amorphous HfO2 surface with an OH density of 6.7 nm⁻², reaction [CH3S]* + HfCl4 → Cl* + [CH3S]HfCl3 at a full inhibitor layer of methanethiol (bound by MeSH + OH* → CH3S* + H2O; 3.3 per nm²), less one molecule per cell,, at a gas pressure of 10 Pa, in a 1.19 nm² simulation cell / transition-state theory on r2SCAN+rVV10 (remark: not checked against measurements; from a constrained structure, not a true saddle; in the adsorbed product the ligand only bridges to the surface; one patch of a glass that a learned potential made; the true top may be higher; with estimated vibrations) / log10(net TOF / s⁻¹) at 150 °C, without competing reactions -0.4 / log10(net TOF / s⁻¹) at 250 °C, without competing reactions 3.1 / log10(net TOF / s⁻¹) at 350 °C, without competing reactions 4.0
clean molybdenum (110) surface, reaction [C12H28NSi]* + Mo(CO)6 → [C12H28NSi]Mo(CO)5* + CO at a full inhibitor layer of (dimethylamino)dimethyl(octyl)silane (bound by SiMe2(nOct)(NMe2) → SiC12H28N* + ½ H2; 2.6 per nm²), at a gas pressure of 10 Pa, in a 1.54 nm² simulation cell / transition-state theory on optB88-vdW//r2SCAN+rVV10 (remark: not checked against measurements; from a constrained structure, not a true saddle; its electronic state is in doubt; with estimated vibrations) / log10(net TOF / s⁻¹) at 150 °C, without competing reactions -13.6 / log10(net TOF / s⁻¹) at 250 °C, without competing reactions -11.7 / log10(net TOF / s⁻¹) at 350 °C, without competing reactions -10.3
a-MoO3 surface (4.1 OH nm⁻²) representing the native oxide of molybdenum, reaction O-[C4H12NSi]* + MoO2Cl2 → O-MoOCl2(O[C4H12NSi])* at a full inhibitor layer of bis(dimethylamino)dimethylsilane (bound by SiMe2(NMe2)2 + H* → SiC4H12N* + C2H7N; 2.0 per nm²), at a gas pressure of 10 Pa, in a 1.46 nm² simulation cell / transition-state theory on HSE06-D3(BJ)//r2SCAN+rVV10 (remark: not checked against measurements; one patch of a glass that a learned potential made; the product can fall back, so it assumes a further step that takes 1 s; with estimated vibrations) / log10(net TOF / s⁻¹) at 250 °C, without competing reactions -12.1 / log10(net TOF / s⁻¹) at 400 °C, without competing reactions -10.8 / log10(net TOF / s⁻¹) at 550 °C, without competing reactions -11.4
amorphous Si3N4 surface with 4.3 NH2 nm⁻² and 4.3 NH nm⁻², reaction NH2* + APTES → C9H22NO3Si* + NH3 (APTES = (3-aminopropyl)triethoxysilane), at a gas pressure of 10 Pa, in a 1.16 nm² simulation cell / transition-state theory on ωB97M-V//r2SCAN+rVV10 (remark: r2SCAN+rVV10 missed its lab check on sticking probabilities; a higher saddle may lie on the way; crowded by its periodic images; its edge-sharing tetrahedra may be unusually reactive; one patch of a glass that a learned potential made; the slab has a lower form) / log10(net TOF / s⁻¹) at 150 °C, without competing reactions -9.4 / log10(net TOF / s⁻¹) at 250 °C, without competing reactions -8.4 / log10(net TOF / s⁻¹) at 350 °C, without competing reactions -7.7 / log10(net TOF / s⁻¹) at 450 °C, without competing reactions -7.2
W native oxide, modeled as a-WO3 with 4.1 OH/nm², reaction O-H* + MoO2Cl2 → O-MoO2Cl* + HCl at a full inhibitor layer of butylphosphonic acid (bound by BuPO3H2 + OH* → PC4H10O3* + H2O; 1.4 per nm²), less one molecule per cell,, at a gas pressure of 10 Pa, in a 1.46 nm² simulation cell / transition-state theory on rev-vdW-DF2//r2SCAN+rVV10 (remark: not checked against measurements; a lower path may exist; from a constrained structure, not a true saddle; one patch of a glass that a learned potential made; the constraint may raise the top; with estimated vibrations) / log10(net TOF / s⁻¹) at 250 °C, without competing reactions -1.5 / log10(net TOF / s⁻¹) at 400 °C, without competing reactions -1.4 / log10(net TOF / s⁻¹) at 550 °C, without competing reactions -1.2
clean ruthenium (0001) surface, reaction HfCp2Me2 → C12H15Hf* + H* (by C-H scission; HfCp2Me2 = bis(cyclopentadienyl)dimethylhafnium) at a full inhibitor layer of 3-hexyne (bound by hexyne → C6H9* + ½ H2; 3.2 per nm²), less one molecule per cell,, at a gas pressure of 10 Pa, in a 1.57 nm² simulation cell / transition-state theory on r2SCAN+rVV10 (remark: not checked against measurements; assumes that the H is carried off; with estimated vibrations) / log10(net TOF / s⁻¹) at 150 °C, without competing reactions -13.7 / log10(net TOF / s⁻¹) at 250 °C, without competing reactions -11.7 / log10(net TOF / s⁻¹) at 350 °C, without competing reactions -10.4
(0001) surface of wurtzite CoO bearing 5.7 bridging OH groups per square nanometre, representing cobalt native oxide, reaction HfCl4 → HfCl3* + Cl* at a full inhibitor layer of (dimethylamino)trimethylsilane (bound by SiMe3(NMe2) + H* → SiC3H9* + C2H7N; 2.8 per nm²), less one molecule per cell,, at a gas pressure of 10 Pa, in a 1.40 nm² simulation cell / transition-state theory on rev-vdW-DF2//r2SCAN+rVV10 (remark: not checked against measurements; the product can fall back, so it assumes a further step that takes 1 s; this method nearly closes the oxide's gap; with estimated vibrations) / log10(net TOF / s⁻¹) at 150 °C, without competing reactions 1.2 / log10(net TOF / s⁻¹) at 250 °C, without competing reactions 1.2 / log10(net TOF / s⁻¹) at 350 °C, without competing reactions 1.2
amorphous SiO2 surface with an OH density of 4.1 nm⁻², reaction O-[C3H9Si]* + TiBr4 → O-TiBr3* + [C3H9Si]Br at a full inhibitor layer of (dimethylamino)trimethylsilane (bound by SiMe3(NMe2) + H* → SiC3H9* + C2H7N; 2.8 per nm²), less one molecule per cell,, at a gas pressure of 10 Pa, in a 1.45 nm² simulation cell / transition-state theory on optB88-vdW//r2SCAN+rVV10 (remark: not checked against measurements; one patch of a glass that a learned potential made; the slab has a lower form; with estimated vibrations) / log10(net TOF / s⁻¹) at 250 °C, without competing reactions -14.0 / log10(net TOF / s⁻¹) at 400 °C, without competing reactions -11.0 / log10(net TOF / s⁻¹) at 550 °C, without competing reactions -9.0
clean copper (111) surface, reaction TiI4 → TiI3* + I* at a full inhibitor layer of aniline (bound by aniline → C6H6N* + ½ H2; 5.4 per nm²), less one molecule per cell,, at a gas pressure of 10 Pa, in a 1.48 nm² simulation cell / transition-state theory on optB88-vdW//r2SCAN+rVV10 (remark: not checked against measurements; the product can fall back, so it assumes a further step that takes 1 s; with estimated vibrations) / log10(net TOF / s⁻¹) at 250 °C, without competing reactions -9.6 / log10(net TOF / s⁻¹) at 400 °C, without competing reactions -10.3 / log10(net TOF / s⁻¹) at 550 °C, without competing reactions -10.8
clean tungsten (110) surface, reaction [C2H5S]* + Hf(NMe2)4 → NMe2* + [C2H5S]Hf(NMe2)3 (Hf(NMe2)4 = tetrakis(dimethylamido)hafnium) at a full inhibitor layer of diethyl disulfide (bound by Et2S2 → 2 C2H5S*; 2.7 per nm²), less one molecule per cell,, at a gas pressure of 10 Pa, in a 1.48 nm² simulation cell / transition-state theory on optB88-vdW//r2SCAN+rVV10 (remark: not checked against measurements; an unconfirmed saddle; with estimated vibrations) / log10(net TOF / s⁻¹) at 150 °C, without competing reactions -7.8 / log10(net TOF / s⁻¹) at 250 °C, without competing reactions -5.8 / log10(net TOF / s⁻¹) at 350 °C, without competing reactions -5.0
pristine TiN(100), reaction RuO4 → RuO3* + O* at a full inhibitor layer of 1-octanethiol (bound by OctSH → C8H17S* + ½ H2; 5.6 per nm²), less one molecule per cell,, at a gas pressure of 10 Pa, in a 1.78 nm² simulation cell / transition-state theory on rev-vdW-DF2//r2SCAN+rVV10 (remark: not checked against measurements; from a constrained structure, not a true saddle; the product can fall back, so it assumes a further step that takes 1 s; the reference layer relaxed to a lower form; with estimated vibrations) / log10(net TOF / s⁻¹) at 150 °C, without competing reactions -8.2 / log10(net TOF / s⁻¹) at 250 °C, without competing reactions -6.5 / log10(net TOF / s⁻¹) at 350 °C, without competing reactions -5.3
dimerized Si(100)-(2×1) surface saturated with one H atom per dimer atom, reaction MoO2(acac)2 → MoC10H14O5* + O* (MoO2(acac)2 = bis(acetylacetonato)dioxomolybdenum), at a gas pressure of 10 Pa, in a 2.36 nm² simulation cell / transition-state theory on optB88-vdW//r2SCAN+rVV10 (remark: r2SCAN+rVV10 missed its lab check on sticking probabilities; other bonds change too; the product can fall back, so it assumes a further step that takes 1 s) / log10(net TOF / s⁻¹) at 150 °C, without competing reactions 1.7 / log10(net TOF / s⁻¹) at 250 °C, without competing reactions 0.5 / log10(net TOF / s⁻¹) at 350 °C, without competing reactions -1.9 / log10(net TOF / s⁻¹) at 450 °C, without competing reactions -3.8
AlN(0001) surface terminated by NH2 on three quarters of the top Al and by NH3 on the remaining quarter, reaction Mo(PhEt)2 → Mo(PhEt)* + PhEt (Mo(PhEt)2 = bis(ethylbenzene)molybdenum), at a gas pressure of 10 Pa, in a 1.00 nm² simulation cell / transition-state theory on rev-vdW-DF2//r2SCAN+rVV10 (remark: this method missed its lab check on sticking probabilities; a higher saddle may lie on the way; a lower path may exist; a structure isn't fully relaxed; an unconfirmed saddle; from a constrained structure, not a true saddle; the polar slab has an unscreened field) / log10(net TOF / s⁻¹) at 150 °C, without competing reactions -14.7 / log10(net TOF / s⁻¹) at 250 °C, without competing reactions -11.8 / log10(net TOF / s⁻¹) at 350 °C, without competing reactions -9.9
H-terminated Si0.5Ge0.5(100)-(2×1) (one H per dimer atom), reaction Si-H* + PH2(tBu) → Si-PH(tBu)* + H2 (PH2(tBu) = (tert-butyl)phosphine), at a gas pressure of 10 Pa, in a 1.22 nm² simulation cell / transition-state theory on HSE06-D3(BJ)//r2SCAN+rVV10 (remark: r2SCAN+rVV10 missed its lab check on sticking probabilities; one random arrangement of the alloy; with estimated vibrations) / log10(net TOF / s⁻¹) at 150 °C, without competing reactions -16.0 / log10(net TOF / s⁻¹) at 250 °C, without competing reactions -12.9 / log10(net TOF / s⁻¹) at 350 °C, without competing reactions -10.8 / log10(net TOF / s⁻¹) at 450 °C, without competing reactions -9.3
amorphous Al2O3 with 7.2 OH per nm², reaction O-H* + Ru(EtCp)(NC4H4) → O-Ru(NC4H4)* + EtCpH (Ru(EtCp)(NC4H4) = (ethylcyclopentadienyl)(pyrrolyl)ruthenium), 1.11 nm² cell, gas at 10 Pa / transition-state theory on HSE06-D3(BJ)//r2SCAN+rVV10 (remark: r2SCAN+rVV10 missed its lab check on sticking probabilities; a lower path may exist; an upper limit; one patch of a glass that a learned potential made; the slab has a lower form) / log10(net TOF / s⁻¹) at 150 °C, without competing reactions -22.3 / log10(net TOF / s⁻¹) at 350 °C, without competing reactions -11.1 / log10(net TOF / s⁻¹) at 450 °C, without competing reactions -9.2